In3Sc5Y in P63/mcm, No. 193 | r2SCAN | Bader partial charge averaged over Y sites 1.20 e | Bader partial charge averaged over Sc sites 1.23 e | Bader partial charge averaged over In sites -2.44 e
Ag6LaF12 in R-3, No. 148 | r2SCAN | Bader partial charge averaged over Ag sites 1.05 e | Bader partial charge averaged over La sites 2.35 e | Bader partial charge averaged over F sites -0.72 e
Ga4Ir2RhCa in R-3m, No. 166 | r2SCAN | Bader partial charge averaged over Ca sites 1.41 e | Bader partial charge averaged over Rh sites -0.54 e | Bader partial charge averaged over Ir sites -1.31 e | Bader partial charge averaged over Ga sites 0.44 e
Ga4MnZnSe8 in P-4, No. 81 | r2SCAN+rVV10 | Bader partial charge averaged over Zn sites 0.81 e | Bader partial charge averaged over Mn sites 1.12 e | Bader partial charge averaged over Ga sites 1.07 e | Bader partial charge averaged over Se sites -0.78 e
YbAlO3 in Pnma | r2SCAN | Bader partial charge averaged over Yb sites 2.16 e | Bader partial charge averaged over Al sites 2.59 e | Bader partial charge averaged over O sites -1.58 e
Al15Ir7Ti8 in Imm2, No. 44 | r2SCAN | Bader partial charge averaged over Ti sites 1.26 e | Bader partial charge averaged over Ir sites -4.71 e | Bader partial charge averaged over Al sites 1.53 e
Fe3GeC in C2/c, No. 15 | r2SCAN | Bader partial charge averaged over Fe sites 0.57 e | Bader partial charge averaged over Ge sites -0.30 e | Bader partial charge averaged over C sites -1.40 e
Ta7AlN8 in Fm-3m, No. 225 | r2SCAN | Bader partial charge averaged over Al sites 2.53 e | Bader partial charge averaged over Ta sites 1.90 e | Bader partial charge averaged over N sites -1.98 e
Co2Zr5 in C2/c, No. 15 | r2SCAN | Bader partial charge averaged over Zr sites 0.92 e | Bader partial charge averaged over Co sites -2.29 e
In4IrMg in Pmma, No. 51 | r2SCAN | Bader partial charge averaged over Mg sites 1.46 e | Bader partial charge averaged over Ir sites -1.64 e | Bader partial charge averaged over In sites 0.04 e
Hg2Ag2BaO4 in P4/nbm, No. 125 | r2SCAN | Bader partial charge averaged over Ag sites 0.48 e | Bader partial charge averaged over Ba sites 1.64 e | Bader partial charge averaged over Hg sites 0.81 e | Bader partial charge averaged over O sites -1.06 e
Y2Cr2Ni15 in R-3m | r2SCAN | Bader partial charge averaged over Y sites 1.74 e | Bader partial charge averaged over Cr sites 0.67 e | Bader partial charge averaged over Ni sites -0.32 e